First-principles data

At the DD-PBE0 on HSE06 geometries level, Ru_i in wurtzite gallium(III) nitride (P63mc, No. 186) (charge +1, spin 1/2, about Cs symmetry, nucleus: Ga with 4 N at 1.93 to 1.95 Å, 3.93 Å from the atom with the most spin) (remark: this charge is never the stable one; the isotropic part lacks core polarization) shows an A_iso(⁶⁹Ga) of 43.0 MHz and a ⁶⁹Ga anisotropic hyperfine parameter b (A∥ = a + 2b) of 4.38 MHz.